Computed values

Task: estimate the r2SCAN+rVV10//rev-vdW-DF2 result for the surface step MoF* + H* → Mo* + HF* on the Mo(111) surface (remark: the same calculation in rev-vdW-DF2 missed its lab check; the saddle is only one stage's, and another may be higher; DFT didn't follow the whole path).
Answer: ΔE‡ from the separately adsorbed reactants 2.19 eV

Q: What does r2SCAN+rVV10//rev-vdW-DF2 give for H$_2$* + O* → OH* + H* on Ru(10-15) predosed to 8.9 O per nm² (in-plane cell area 1.35 nm²) (remark: the same calculation in rev-vdW-DF2 missed its lab check on clean surfaces' barriers; the layer rearranges into a higher form than its reference, and a lower one may exist; the search may have missed a lower arrangement of the layer)?
A: The ΔE‡ from the separately adsorbed reactants is 0.40 eV, the E$_a$,rev (from separately adsorbed products) is 1.27 eV and the E$_{TS}$(covered) − E$_{TS}$(clean), both relative to the gas phase is 1.23 eV.